Calculated properties

When a surface Ga atom (bonded to 3 O, and to N of the adsorbate; 0.9 Å below the adsorbate-free surface's top heavy atom) beside reacted Hf(NEtMe)4 (turned into C12H33HfN4 (with H from the slab, on Ga and O)) on OH-terminated amorphous InGaZnO4 (6.9 OH nm⁻²) (surface concentration Γ = 0.43 nm⁻²) is calculated with PBEsol ΔSCF on r2SCAN+rVV10 geometries (remark: its lab check passed, but had no case like this; one small patch, and a learned potential made the glass; the surface is metastable, as it has a lower form; other products may be lower), the XPS chemical shift of Ga 2p3/2 from the substrate component is 0.20 eV.